Simulation summary

According to r²SCAN+U+rVV10, AgCrF$_{7}$ [P2$_{1}$/m] has a maximum on-site magnetic moment of 0.92 μ_B, a saturation magnetization of 0.00 T and a lowest energy among non-FM spin configurations, referenced to FM of -1.6 meV per magnetic atom.
According to r²SCAN+rVV10, MgNi4S5 [Amm2] (remark: the magnetic order is undecided) has a maximum on-site magnetic moment of 1.27 μ_B, a saturation magnetization of 0.00 T and an absolute DOS spin polarization at E$_{F}$ of 0.00 %.
According to r²SCAN, TiFe$_{2}$As [I4/mmm] has a maximum on-site magnetic moment of 1.45 μ_B, a saturation magnetization of 0.00 T and an absolute DOS spin polarization at E$_{F}$ of 0.00 %.
According to r²SCAN+rVV10, Sr$_{2}$RuIO$_{6}$ [R-3] (remark: the magnetic order is undecided) has a maximum on-site magnetic moment of 1.42 μ_B, a saturation magnetization of 0.08 T and a lowest energy among non-FM spin configurations, referenced to FM of -104 meV per magnetic atom.
At the r²SCAN level, Nb$_{2}$Mn$_{3}$Fe [P6$_{3}$/mmc] shows a maximum on-site magnetic moment of 2.44 μ_B, a saturation magnetization of 0.00 T, an absolute DOS spin polarization at E$_{F}$ of 0.00 % and a lowest energy among non-FM spin configurations, referenced to FM of -78.8 meV per magnetic atom.
According to r²SCAN+U, LiCr$_{2}$Re$_{2}$F$_{15}$ [P6$_{3}$22] has a maximum on-site magnetic moment of 2.38 μ_B, a saturation magnetization of 0.00 T and a lowest energy among non-FM spin configurations, referenced to FM of -8 meV per magnetic atom.
At the r²SCAN+rVV10 level, ordered VTe$_{0.5}$Se$_{1.5}$ [Pm] (remark: the magnetic order is undecided) shows a maximum on-site magnetic moment of 1.36 μ_B, a saturation magnetization of 0.22 T, an absolute DOS spin polarization at E$_{F}$ of 55 % and a lowest energy among non-FM spin configurations, referenced to FM of 1 meV per magnetic atom.
According to r²SCAN, TiTcO$_{4}$ [Pnc2] has a maximum on-site magnetic moment of 1.61 μ_B, a saturation magnetization of 0.00 T and a lowest energy among non-FM spin configurations, referenced to FM of -70 meV per magnetic atom.